DFT results

Compound	Space group	Theory	Result
Ba8As5S	I-4	r2SCAN+rVV10	elastic constant (C11) 70.7 GPa; elastic constant (C12) 18.4 GPa; elastic constant (C13) 17.3 GPa; elastic constant (C33) 66.6 GPa; elastic constant (C44) 13.8 GPa; elastic constant (C66) 16.2 GPa
Rb3LaNp2Te6	C2/m	r2SCAN+rVV10	hole mass (at 8° from a) 0.59 m_e; hole mass (along b) 0.88 m_e; hole mass (at 8° from the normal to the ab plane) 2.4 m_e
ScTi$_4$Te$_8$	R$\bar{3}$m	r2SCAN+rVV10	electrons per atom (filled shells, Sc 3d) 1.8; band centre from the Fermi level (filled shells, Sc 3d) -3.14 eV; electrons per atom (filled shells, Ti 3d) 2.8; band centre from the Fermi level (filled shells, Ti 3d) -2.23 eV; electrons per atom (filled shells, Te 5s) 1.8; band centre from the Fermi level (filled shells, Te 5s) -11.50 eV
Rb$_2$AgAuCl$_6$	I4/mmm	r2SCAN+rVV10	volume 27 Å³/atom
Rb3KU2Se6	C2/m	r2SCAN+rVV10	volume 33 Å³/atom
BaMg5Cu2	Immm	r2SCAN	mean Bader basin volume (Ba) 30.6 Å³; mean Bader basin volume (Mg) 13.2 Å³; mean Bader basin volume (Cu) 46.5 Å³
PuB$_4$	P4/mbm	r2SCAN	elastic constant (C11) 455 GPa; elastic constant (C12) 66.8 GPa; elastic constant (C13) 33.5 GPa; elastic constant (C33) 441 GPa; elastic constant (C44) 145 GPa; elastic constant (C66) 162 GPa
Ag$_4$Au$_4$In$_3$	Immm	r2SCAN	formation energy -0.1 eV/atom